Computed values

formula & system & theory & remark & mean reaction energy per molecule [eV] & reaction energy of putting back the most weakly held molecule [eV] \\
\hline
Si(100)-(2×1), with one OH and one H on each dimer, and every OH on the same side of the row & full inhibitor layer of (dimethylamino)trimethylsilane (bound by SiMe3(NMe2) + H* → SiC3H9* + C2H7N), 1.18 nm² cell, 3.4 molecules per nm² & r2SCAN+rVV10 & this method missed its lab check on layers' densities and losses & -0.89 & -0.94 \\
hydroxylated monoclinic ZrO2(-111), with 4.5 bridging OH per nm² & full inhibitor layer of trimethoxy(propyl)silane (bound by Si(nPr)(OMe)3 + H* → SiC5H13O2* + CH4O), 1.33 nm² cell, 2.3 molecules per nm² & HSE06-D3(BJ)//r2SCAN+rVV10 & r2SCAN+rVV10 missed its lab check on layers' densities and losses; sensitive to the site & -2.09 & -2.07 \\
clean Ru(0001) surface & full inhibitor layer of FC6H4NH2 (bound by FC6H4NH2 → C6H5NF* + ½ H2), 2.5 molecules per nm² in a 1.57 nm² surface cell & rev-vdW-DF2//r2SCAN+rVV10 & r2SCAN+rVV10 missed its lab check on layers' densities and losses & -1.83 & -0.76 \\
clean W(110) surface & full inhibitor layer of diethyl sulfide (bound by Et2S → C2H5S* + C2H5*), 2.7 molecules per nm² in a 1.48 nm² surface cell & r2SCAN+rVV10 & this method missed its lab check on layers' densities and losses & -3.30 & -2.55 \\